Computed values

Q: What does DFT-r2SCAN give for Ag2CaGa3 (#191)?
A: The interband ε2 (3 eV) is 13 and the interband ε2 (5 eV) is 4.7.

Task: estimate the DFT-r2SCAN result for HoO6ReSr2 (#225).
Answer: interband ε2 (0.5 eV) 1.1, interband ε2 (0.75 eV) 0.25, interband ε2 (1 eV) 0.08, interband ε2 (1.25 eV) 0.01, interband ε2 (1.5 eV) 0.00 and interband ε2 (2 eV) 0.00

Q: What does DFT-r2SCAN give for Au9SrZn2 (#141)?
A: The interband ε2 (0.5 eV) is 162, the interband ε2 (0.75 eV) is 66, the interband ε2 (1 eV) is 42, the interband ε2 (1.25 eV) is 25, the interband ε2 (1.5 eV) is 16 and the interband ε2 (2 eV) is 6.7.

Task: estimate the DFT-r2SCAN result for FeRu3V2 (#123).
Answer: interband ε2 (0.5 eV) 71, interband ε2 (0.75 eV) 34, interband ε2 (1 eV) 30, interband ε2 (1.25 eV) 47, interband ε2 (1.5 eV) 42 and interband ε2 (2 eV) 38

Q: What does r2SCAN+rVV10 give for CaY5Bi6 (C2/m)?
A: The interband ε2 (0.5 eV) is 2.9, the interband ε2 (0.75 eV) is 13, the interband ε2 (1 eV) is 16, the interband ε2 (1.25 eV) is 15, the interband ε2 (1.5 eV) is 12 and the interband ε2 (2 eV) is 9.2.

Q: What does r2SCAN+rVV10 give for Br5La4Se (#12)?
A: The interband ε2 (3 eV) is 2.8 and the interband ε2 (5 eV) is 1.1.

Task: estimate the DFT-r2SCAN result for CuMg2Zr (#99).
Answer: interband ε2 (3 eV) 16 and interband ε2 (5 eV) 4.1

Task: estimate the DFT-r2SCAN result for CaCdPb (#189).
Answer: interband ε2 (3 eV) 17 and interband ε2 (5 eV) 4.4

Task: estimate the DFT-r2SCAN result for Ba2CaLa (#99).
Answer: interband ε2 (3 eV) 4.4 and interband ε2 (5 eV) 2.1

Q: What does DFT-r2SCAN give for Cu2Si2Y (#139)?
A: The interband ε2 (0.5 eV) is 19, the interband ε2 (0.75 eV) is 20, the interband ε2 (1 eV) is 17, the interband ε2 (1.25 eV) is 18, the interband ε2 (1.5 eV) is 20 and the interband ε2 (2 eV) is 18.

Q: What does DFT-r2SCAN give for Ca4Pd3Zn (#140)?
A: The interband ε2 (0.5 eV) is 82, the interband ε2 (0.75 eV) is 58, the interband ε2 (1 eV) is 36, the interband ε2 (1.25 eV) is 24, the interband ε2 (1.5 eV) is 20 and the interband ε2 (2 eV) is 10.

Task: estimate the DFT-r2SCAN result for AsBa2BiPd6 (#166).
Answer: interband ε2 (0.5 eV) 50, interband ε2 (0.75 eV) 27, interband ε2 (1 eV) 13, interband ε2 (1.25 eV) 12, interband ε2 (1.5 eV) 16 and interband ε2 (2 eV) 17

Task: estimate the DFT-r2SCAN result for CoRhIr (P3m1).
Answer: interband ε2 (0.5 eV) 193, interband ε2 (0.75 eV) 121, interband ε2 (1 eV) 81, interband ε2 (1.25 eV) 67, interband ε2 (1.5 eV) 45 and interband ε2 (2 eV) 26

Task: estimate the DFT-r2SCAN result for F6K2LiZn (#225).
Answer: interband ε2 (3 eV) 1.7 and interband ε2 (5 eV) 0.00

Task: estimate the DFT-r2SCAN result for Ga2Ge3Y3 (#108).
Answer: interband ε2 (3 eV) 18 and interband ε2 (5 eV) 8.9

Task: estimate the r2SCAN+rVV10 result for AuBi4Rh (#15).
Answer: interband ε2 (0.5 eV) 52, interband ε2 (0.75 eV) 46, interband ε2 (1 eV) 41, interband ε2 (1.25 eV) 37, interband ε2 (1.5 eV) 31 and interband ε2 (2 eV) 26

Q: What does DFT-r2SCAN give for Sr2Pd6In (C2/m)?
A: The interband ε2 (0.5 eV) is 46, the interband ε2 (0.75 eV) is 51, the interband ε2 (1 eV) is 32, the interband ε2 (1.25 eV) is 27, the interband ε2 (1.5 eV) is 24 and the interband ε2 (2 eV) is 16.

Task: estimate the DFT-r2SCAN result for In2Pd4Sr (#140).
Answer: interband ε2 (3 eV) 8.5 and interband ε2 (5 eV) 4.3

Q: What does DFT-r2SCAN give for Ir2Mg2Si3 (#12)?
A: The interband ε2 (0.5 eV) is 29, the interband ε2 (0.75 eV) is 32, the interband ε2 (1 eV) is 19, the interband ε2 (1.25 eV) is 19, the interband ε2 (1.5 eV) is 17 and the interband ε2 (2 eV) is 11.

Q: What does DFT-r2SCAN give for GaIrNb (#189)?
A: The interband ε2 (3 eV) is 20 and the interband ε2 (5 eV) is 18.

Task: estimate the DFT-r2SCAN result for Mn4InGaC2 (P-6m2).
Answer: interband ε2 (3 eV) 16 and interband ε2 (5 eV) 15

Q: What does r2SCAN+rVV10 give for Ba2IrN (#123)?
A: The interband ε2 (3 eV) is 5.3 and the interband ε2 (5 eV) is 3.0.

Q: What does DFT-r2SCAN give for Al4CoNi3 (#123)?
A: The interband ε2 (0.5 eV) is 66, the interband ε2 (0.75 eV) is 28, the interband ε2 (1 eV) is 8.5, the interband ε2 (1.25 eV) is 7.5, the interband ε2 (1.5 eV) is 8.6 and the interband ε2 (2 eV) is 8.0.

Q: What does DFT-r2SCAN give for CuPd6Ti (#123)?
A: The interband ε2 (0.5 eV) is 52, the interband ε2 (0.75 eV) is 55, the interband ε2 (1 eV) is 42, the interband ε2 (1.25 eV) is 30, the interband ε2 (1.5 eV) is 41 and the interband ε2 (2 eV) is 43.

Task: estimate the DFT-r2SCAN result for Er3P6Pd20 (#225).
Answer: interband ε2 (3 eV) 11 and interband ε2 (5 eV) 6.6

Task: estimate the DFT-r2SCAN result for Sc3Ga2Ge3 (I4cm).
Answer: interband ε2 (3 eV) 19 and interband ε2 (5 eV) 9.6

Q: What does DFT-r2SCAN give for Mg3NiAg2In3 (P-62m)?
A: The interband ε2 (0.5 eV) is 102, the interband ε2 (0.75 eV) is 62, the interband ε2 (1 eV) is 38, the interband ε2 (1.25 eV) is 34, the interband ε2 (1.5 eV) is 22 and the interband ε2 (2 eV) is 32.

Task: estimate the DFT-r2SCAN result for Ir2B3 (P63/mmc).
Answer: interband ε2 (0.5 eV) 32, interband ε2 (0.75 eV) 38, interband ε2 (1 eV) 44, interband ε2 (1.25 eV) 42, interband ε2 (1.5 eV) 26 and interband ε2 (2 eV) 17

Task: estimate the DFT-r2SCAN result for A15 PdTi3.
Answer: interband ε2 (0.5 eV) 75, interband ε2 (0.75 eV) 70, interband ε2 (1 eV) 65, interband ε2 (1.25 eV) 50, interband ε2 (1.5 eV) 39 and interband ε2 (2 eV) 21

Task: estimate the DFT-r2SCAN result for Cu5Au4Zn2 (P2/m).
Answer: interband ε2 (0.5 eV) 128, interband ε2 (0.75 eV) 64, interband ε2 (1 eV) 34, interband ε2 (1.25 eV) 17, interband ε2 (1.5 eV) 11 and interband ε2 (2 eV) 7.5

Q: What does DFT-r2SCAN give for CaAg5 (F-43m)?
A: The interband ε2 (0.5 eV) is 44, the interband ε2 (0.75 eV) is 47, the interband ε2 (1 eV) is 46, the interband ε2 (1.25 eV) is 25, the interband ε2 (1.5 eV) is 14 and the interband ε2 (2 eV) is 7.2.

Task: estimate the DFT-r2SCAN result for AuCuGa2 (#44).
Answer: interband ε2 (0.5 eV) 15, interband ε2 (0.75 eV) 19, interband ε2 (1 eV) 24, interband ε2 (1.25 eV) 67, interband ε2 (1.5 eV) 54 and interband ε2 (2 eV) 33